Calculations on ordered Cs0.5Rb0.5HI2 [I422] with HSE06 yield a lowest optical-branch frequency at the BZ center (negative for an imaginary mode) of 21.73 1/cm.

With r2SCAN+rVV10, we obtain for ordered Mg0.25Zn0.75S0.5Se0.5 [R3m] a V/N of 22 Å^3/atom.

With PBEsol+DMFT, we obtain for Nb3WCN2 [Imm2] a largest paramagnetic-state d-shell local moment at long times of 0.078 μ_B, a largest instantaneous d-shell moment m_inst of 1.650 μ_B and an effective mass enhancement of 1.067.

With HSE03+SOC, we obtain for Zr3SSeTe4 [P3m1] (-1% biaxial strain in the (0001) plane) a calculated bandgap of 0.0 eV.

Calculations on BaNiSn2Ge [I4mm] (on the lattice of SrNiSn2Ge) with HISS yield a calculated bandgap of 0.0 eV.

Calculations on Ba2Ag5LaSe5S [Cm] (+1% biaxial strain in the (010) plane) with HSE06 yield a calculated bandgap of 2.0 eV.

Calculations on Cs2MoO2S2 [C2/c] (-1.2% biaxial strain in the (001) plane) with r²SCAN yield a V/N of 29 Å^3/atom.

With PET-OMat-S (machine-learned potential), we obtain for BaZnAuGa2 [Imm2] a V/N of 23 Å^3/atom.

With rev-vdW-DF2, we obtain for ordered In0.5Ga0.5S [R3m] (-1% biaxial strain in the (0001) plane) a calculated direct band gap of 0.997 eV.

Calculations on NiSi2 [Fm-3m] (+1.5% biaxial strain in the (110) plane) with HSE06 yield a lowest optical-branch frequency at the BZ center (negative for an imaginary mode) of 287.3 1/cm.

With SOGGA, we obtain for SrZnCdF6 [P312] an electron band mass of 0.54 m_0.

With PBEsol, we obtain for LiTl4F5 [I4/m] a K_0 of 24 GPa.